Simulation summary

We ran r2SCAN on orthorhombic B4 Ti3 [#71] (remark: not checked against measurements) and found that its area fraction of open FS sheets is 88 %, its closed hole pocket share of the Fermi surface area is 9 % and its contribution of closed electron sheets to the total Fermi surface area is 3 %.
We ran r2SCAN on L12 HfIr3 (remark: not checked against measurements) and found that its area fraction of open FS sheets is 39 %, its closed hole pocket share of the Fermi surface area is 46 % and its contribution of closed electron sheets to the total Fermi surface area is 14 %.
When tetragonal Ag2 Ge2 Sr1 [#139] is calculated with r2SCAN (remark: not checked against measurements), the area fraction of open FS sheets is 98 % and the closed hole pocket share of the Fermi surface area is 2 %.
When tetragonal Hf2 In1 Pd2 [#127] is calculated with r2SCAN (remark: not checked against measurements; the lattice has imaginary phonons at 295 K in one or more functionals), the area fraction of open FS sheets is 84 % and the closed hole pocket share of the Fermi surface area is 16 %.
We ran r2SCAN on tetragonal Al3 Os2 [#139] (remark: not checked against measurements) and found that its area fraction of open FS sheets is 100 %.
When Ni2Si [Pnma] is calculated with r2SCAN (remark: not checked against measurements), the area fraction of open FS sheets is 99 % and the closed hole pocket share of the Fermi surface area is 1 %.
When orthorhombic B2 Co1 Mo2 [#71] is calculated with r2SCAN (remark: not checked against measurements), the area fraction of open FS sheets is 86 % and the closed hole pocket share of the Fermi surface area is 14 %.
We ran r2SCAN on cubic Ga1 Li2 Pt1 [#216] (remark: not checked against measurements) and found that its area fraction of open FS sheets is 80 % and its closed hole pocket share of the Fermi surface area is 20 %.